According to PBEsol, C incorporated on the N sublattice (site 1 of 2) in β-Si3N4 (substitution level 1/16) has a net spin moment of the cell of 1 μB and a largest spin moment on one atom of 0.373 μB.

At the rev-vdW-DF2 level, the (010) surface of TaW (P2/m) (11.3 Å film) (remark: doubtful: it includes the strain energy of another functional's geometry) shows a surface energy of 3.15 J/m2.

According to PBEsol, P incorporated on the Te sublattice (3-fold site) in a sheet of Sb2SeTe2 (substitution level 1/14) has a substitution energy of 1.00 eV.

According to HSE06@PBE, a (100)-oriented surface of monoclinic GaAlO3 (C2/m, No. 12) (5.9 Å thick film) has an ionization energy of 8.55 eV.

At the SCAN level, a (100)-oriented surface of TiGaSb (Fdd2, No. 43) (6.6 Å thick film) shows a density of states within about 0.2 eV of the Fermi level of 0.719 states/eV per atom.

At the PBE+D3(BJ) level, a neutral Si-site vacancy (site 3 of 3) in Si3Ge3N8 (Pm, No. 6) (28-atom host supercell) shows a calculated widest gap near the Fermi level of 2.141 eV and a calculated gap between filled and empty levels of 0.000 eV.

At the PBE level, neutral Hg on the Te site (next to 1 Cd and 3 Hg) in CdHgTe2 (R3m, No. 160) (28-atom host supercell) shows a mean outward shift of the defect site's first shell of neighbours of 0.144 Å and a largest shift of a host atom of 0.451 Å.

At the LDA level, Mo substituting for Nb in SbNbS4 (P3m1) (1 in 4) shows a density of states within about 0.4 eV of the Fermi level of 0.484 states/eV per atom.

According to AM05, Fe incorporated on the Ti sublattice (6-fold site) in Pb3ZrTi2O9 (Pm, No. 6) (substitution level 1/4) has a net spin moment of the cell of 4 μB and a largest spin moment on one atom of 3.028 μB.

At the PBEsol level, ZrWN2 (P-6m2, No. 187) shows an energy of formation of -0.93 eV/atom.

At the LAK level, LaScO3 (R-3c, No. 167) shows a hole mass (harmonic mean over directions) of 0.900 m_e.

According to HSE06, a (010)-oriented surface of SnSiO4 (P21/c, No. 14) (9.1 Å thick film) has an ionization energy of 9.09 eV.